Calculated properties

compound  symmetry  case  functional  remark  defect formation energy relative to the lowest-energy F site at the Ni-rich limit where a native defect becomes spontaneous [eV]  defect formation energy relative to the lowest-energy F site at the Al-rich limit where a native defect becomes spontaneous [eV]  ΔEf relative to the most stable F site (midpoint chemical potentials) [eV]
Al3Ni2  P-3m1  F at an interstitial site (F_{i}), after kicking one nickel atom out of its site  PBEsol  not checked against measurements; a lower pair with a displaced host atom isn't counted  0.00  0.65  0.19